First-principles data

| crystal | space group | theory | remark | formation energy [eV/atom] |
|---|---|---|---|---|
| rhombohedral Lu$_2$YTiO$_6$ | R32 | GGA-PBE | doubtful: it includes the strain energy of another functional's geometry | -3.11 |
| orthorhombic CrZrPb$_2$O$_6$ | Pmm2 | PBE+U | - | -2.33 |
| rhombohedral SnCd$_2$Pb$_2$S$_5$ | R3m | TPSS | doubtful: it includes the strain energy of another functional's geometry | -0.52 |
| trigonal Y$_2$NAs | P3m1 | DFT-LDA | - | -1.22 |
| tetragonal NiSbO$_3$ | P4mm | rev-vdW-DF2 | - | -1.06 |
| monoclinic GeCdZn$_2$O$_4$ | Pm | optB88-vdW | - | -1.52 |
| orthorhombic lutetium tantalate | Pmn2$_1$ | GGA-PBEsol | - | -3.13 |
| cubic BiAg$_3$ | Pm-3m | DFT-LDA | - | 0.09 |